| Compound | System | Functional | Remark | Result |
|---|---|---|---|---|
| methylated amorphous SiO2 with 2.8 Si-CH3/nm² and 1.4 OH/nm² (model of SiOCH) | reaction C10H23Si* + H2 → C10H24Si + H* at a full inhibitor layer of (dimethylamino)dimethyl(octyl)silane (bound by SiMe2(nOct)(NMe2) + H* → SiC10H23* + C2H7N; 0.7 per nm²), lateral cell area: 1.45 nm² | r²SCAN+rVV10 | this method missed its lab check on layers' densities and losses; one patch of a glass that a learned potential made; the slab may have a lower form | reaction energy (from the separated reactants to the adsorbed products) 0.88 eV; reaction energy (from the separated reactants to the separated products) 1.75 eV; desorption energy of the gaseous product 0.87 eV |
| amorphous HfO2 with 6.7 OH/nm² | reaction O-[C3H9Si]* + HfCp(OMe)3 → O-Hf(C5H5)(OMe)2* + [C3H9Si]OMe (HfCp(OMe)3 = (cyclopentadienyl)trimethoxohafnium) at a full inhibitor layer of (dimethylamino)trimethylsilane (bound by SiMe3(NMe2) + H* → SiC3H9* + C2H7N; 2.5 per nm²), lateral cell area: 1.19 nm² | ωB97M-V//r²SCAN+rVV10 | not checked against measurements; one patch of a glass that a learned potential made | reaction energy (from the separated reactants to the adsorbed products) -0.29 eV |
| clean TiN(100) | reaction Mo(CO)6 → Mo(CO)5* + CO* at a full inhibitor layer of 1,3-dimethylimidazol-2-ylidene (bound by IMe → C5H7N2* + ½ H2; 3.4 per nm²), less one molecule per cell,, lateral cell area: 1.78 nm² | rev-vdW-DF2//r²SCAN+rVV10 | not checked against measurements | reaction energy (from the separated reactants to the adsorbed products) -0.57 eV |
| W (110), bare | reaction Hf(NMe2)4 → C8H23HfN4* + H* (by C-H scission; Hf(NMe2)4 = tetrakis(dimethylamido)hafnium) at a full inhibitor layer of tris(dimethylamino)(methyl)silane (bound by SiMe(NMe2)3 → SiC5H15N2* + C2H6N*; 1.3 per nm²), lateral cell area: 1.48 nm² | optB88-vdW//r²SCAN+rVV10 | not checked against measurements; a product has no bond to the surface, and might desorb; the inhibitors move aside, over an unknown barrier | reaction energy (from the separated reactants to the adsorbed products) 0.06 eV |